Computed values

reaction Ni(CH2CHCH2)(Cp)* → Ni(CH2CHCH)(Cp)* + H* on Al/Ni-terminated NiAl(110) precovered with 3.0 (Cp) per nm², in-plane cell area 1.64 nm²
functional: RPBE//rev-vdW-DF2
remark: the barrier may be too high, as the path starts above the reactants' lowest state; the reactant is unbound in this method, so this means little
reaction barrier measured from the adsorbed reactant: 2.49 eV

reaction Rh(CH2CHCHCH2)(Cp)* → Rh(CH2CHCHCH)(Cp)* + H* on Rh(111) precovered with 5.7 NH per nm², in-plane cell area 1.57 nm²
functional: rev-vdW-DF2
remark: this method missed its lab check on clean surfaces' barriers; an adsorbate's ring lies on the surface, and has nearly left its metal; an adsorbed state may be short-lived
reaction barrier measured from the adsorbed reactant: 0.84 eV

the reaction Si2Cl6* → SiCl2SiCl3* + Cl* on Si-terminated TaSi2(10-12) precovered with 6.5 CH3 per nm², 1.53 nm² cell
functional: r²SCAN+rVV10//rev-vdW-DF2
remark: the same calculation in rev-vdW-DF2 missed its lab check on clean surfaces' barriers; the surface itself rearranges; the barrier may be too low, as DFT didn't follow the whole path
reaction barrier measured from the adsorbed reactant: 0.87 eV
E_TS relative to the gas-phase reactant: 0.31 eV

dissociation of adsorbed SiBr4 into SiBr3* and Br* on Si-terminated Mo5Si3(110)
functional: r²SCAN+rVV10//rev-vdW-DF2
remark: the same calculation in rev-vdW-DF2 missed its lab check
reaction barrier measured from the adsorbed reactant: 0.44 eV
E_TS relative to the gas-phase reactant: -0.09 eV

CH3CH(CH3)OH(a) → CH3CH(CH2)OH(a) + H(a) on the Mo(110) surface with a preadsorbed chlorine density of 8.0 atoms/nm², in-plane cell area 1.12 nm²
functional: optB88-vdW//rev-vdW-DF2
remark: the same calculation in rev-vdW-DF2 missed its lab check on clean surfaces' barriers; the layer rearranges into a higher form than its reference, and a lower one may exist; the barrier may be too high, as the path starts above the reactants' lowest state
reaction barrier measured from the adsorbed reactant: 1.77 eV

the reaction SiH2Cl2* → SiHCl2* + H* on Si-terminated tetragonal WSi2(112) precovered with 9.6 CO per nm², 1.24 nm² cell
functional: RPBE//rev-vdW-DF2
remark: the surface itself rearranges; the layer rearranges into a lower form than its reference; the layer has a lower arrangement that the search missed; counts from the reactant's rearranged layer; the top may be too high, as its layer is in a higher form than the reactant's; the search may have missed a lower arrangement of the layer; may include a further rebuilding of the surface; the layer is metastable; only an estimate, as no saddle converged; the reactant is unbound in this method, so this means little
reaction barrier measured from the adsorbed reactant: 2.41 eV

the reaction Zr(C2H5)CpCl2* → ZrCpCl2* + C2H5* on Al-terminated D023-ZrAl3(110)
functional: optB88-vdW//rev-vdW-DF2
remark: the same calculation in rev-vdW-DF2 missed its lab check; a bond is so stretched that an adsorbate may be little more than its pieces
reaction barrier measured from the adsorbed reactant: 0.01 eV

the reaction Ru(EtCp)2* → Ru(EtCp)* + (EtCp)* on Ru(10-15)
functional: rev-vdW-DF2
remark: this method missed its lab check; an adsorbate's ring lies on the surface, and has nearly left its metal
reaction barrier measured from the adsorbed reactant: 0.05 eV

the reaction H2* → 2 H* on Ni-terminated δ-Ni2Si(100) (axes b < a < c) precovered with 2.9 PF3 per nm², 1.05 nm² cell
functional: RPBE//rev-vdW-DF2
reaction barrier measured from the adsorbed reactant: 0.44 eV
activation energy of the reverse reaction from the separately adsorbed products: 0.54 eV
E_TS relative to the gas-phase reactant: 0.14 eV
E_TS(covered) − E_TS(clean), both relative to the gas phase: 0.04 eV

the reaction Ir(MeCp)(chd)* → Ir(MeCp)* + chd* on Ir(111) precovered with 1.2 (MeCp) per nm², 1.61 nm² cell, chd: 1,3-cyclohexadiene
functional: RPBE//rev-vdW-DF2
remark: the path may rise further; only an estimate, as no saddle converged; the reactant is unbound in this method, so this means little
reaction barrier measured from the adsorbed reactant: 1.79 eV

reaction TaH3Cp2* → TaH3(Cp)* + (Cp)* on N-terminated ε-TaN(10-11)
functional: r²SCAN+rVV10//rev-vdW-DF2
remark: the same calculation in rev-vdW-DF2 missed its lab check; an adsorbate's ring lies on the surface, and has nearly left its metal; it probably has a faster way to split
reaction barrier measured from the adsorbed reactant: 0.58 eV

the reaction CH3CH* → CH3C* + H* on Al/Ru-terminated RuAl(110)
functional: optB88-vdW//rev-vdW-DF2
remark: the same calculation in rev-vdW-DF2 missed its lab check; the saddle is mainly another motion than the bond's breaking
reaction barrier measured from the adsorbed reactant: 0.12 eV